Compound; System; Theory; Remark; Result
wurtzite ZnO; (0001) film at +3% biaxial strain, uniform polarization reversal through the layered hexagonal structure; RPA@r2SCAN on r2SCAN+rVV10 geometries; not checked against measurements; activation barrier for ferroelectric switching 128.4 meV per formula unit
Ca-doped polar orthorhombic Hf0.5Zr0.5O2 (Pca2₁) with Ca on 3.12% of cation sites and charge-compensating vacancies on 1.56% of O sites; zero stress, one Zr16Hf15CaO63 SQS supercell, coherent switching path through the t-phase; HSE06 on r2SCAN+rVV10 geometries; not checked against measurements; activation barrier for ferroelectric switching 46.1 meV per formula unit
boron-doped wurtzite Ga0.75Sc0.25N (16.7% of cation sites); fully relaxed, one Ga28Sc12B8N48 SQS, uniform switching through the layered hexagonal (P6_3/mmc) structure; r2SCAN+rVV10; not checked against measurements; "activation barrier for ferroelectric switching 236.1 meV per formula unit; total energy change on polarization reversal with the dopant configuration frozen -15.1 meV per formula unit"
indium-doped wurtzite Al0.67Sc0.33N (12.5% of cation sites); no applied stress, one quasirandom Al26Sc16In6N48 supercell, lowest-energy route found for polarity inversion of 48 f.u., path unconstrained; r2SCAN+rVV10; not checked against measurements; activation barrier for ferroelectric switching 76.3 meV per formula unit
wurtzite AlN with Gd on 8.33% of the cation sites; (0001) film at +3% biaxial strain, one quasi-random Al44Gd4N48 cell, lowest unconstrained path found for polarization reversal in 48 formula units; r2SCAN; not checked against measurements; activation barrier for ferroelectric switching 59.5 meV per formula unit
wurtzite AlN with Zn on 25% of the cation sites and Zr on 25% of the cation sites; stress-free, one quasi-random Al24Zn12Zr12N48 cell, uniform polarization reversal through the layered hexagonal structure; HSE06 on r2SCAN+rVV10 geometries; not checked against measurements; activation barrier for ferroelectric switching 118.2 meV per formula unit
polar orthorhombic (Pca21) HfO2 with Ti on 6.25% of the cation sites; stress-free, one quasi-random Hf30Ti2O64 cell, uniform polarization reversal with the polar and spacer layers swapping roles; PBEsol; not checked against measurements; "activation barrier for ferroelectric switching 69.5 meV per formula unit; total energy change on polarization reversal with the dopant configuration frozen 0.0 meV per formula unit; spontaneous polarization Ps (half the switched charge along c) 54.5 μC cm⁻²"
Ba-doped polar orthorhombic HfO2 (Pca2₁) with Ba on 3.12% of cation sites and charge-compensating vacancies on 1.56% of O sites; (111) film, 0% biaxial strain, one Hf31BaO63 SQS, lowest-barrier unconstrained switching path found, 32 f.u.; PBEsol; not checked against measurements; activation barrier for ferroelectric switching 47.1 meV per formula unit
polar orthorhombic (Pca21) Hf0.5Zr0.5O2 with Ge on 6.25% of the cation sites; (001) film at -2% biaxial strain, one quasi-random Hf15Zr15Ge2O64 cell, uniform polarization reversal through the tetragonal structure; HSE06 on r2SCAN+rVV10 geometries; not checked against measurements; activation barrier for ferroelectric switching 36.6 meV per formula unit
vacancy-compensated ZrO2:Y (space group Pca21, 6.25 at.% Y on a cation basis, 1.56% of O sites empty, dopants filling neighboring cation planes ⊥ c in turn); zero stress, Zr30Y2O63 supercell, homogeneous switching via Pbcm with O atoms crossing the cation planes; LDA; not checked against measurements; "activation barrier for ferroelectric switching 143.9 meV per formula unit; total energy change on polarization reversal with the dopant configuration frozen -0.1 meV per formula unit; spontaneous polarization Ps (half the switched charge along c) 72.2 μC cm⁻²"
wurtzite AlN with In on 33.3% of the cation sites; (0001) film at -3% biaxial strain, one quasi-random Al32In16N48 cell, uniform polarization reversal through the layered hexagonal structure; LDA; not checked against measurements; "activation barrier for ferroelectric switching 688.4 meV per formula unit; total energy change on polarization reversal with the dopant configuration frozen -0.2 meV per formula unit; spontaneous polarization Ps (half the switched charge along c) 142.5 μC cm⁻²"
Pb-doped polar orthorhombic HfO2 (Pca2₁) with Pb on 3.12% of cation sites and charge-compensating vacancies on 1.56% of O sites; stress-free, one Hf31PbO63 SQS, homogeneous ferroelectric reversal, oxygen shifting across the cation planes via the Pbcm phase; r2SCAN+rVV10; not checked against measurements; "activation barrier for ferroelectric switching 158.3 meV per formula unit; total energy change on polarization reversal with the dopant configuration frozen 0.0 meV per formula unit; spontaneous polarization Ps (half the switched charge along c) 66.3 μC cm⁻²"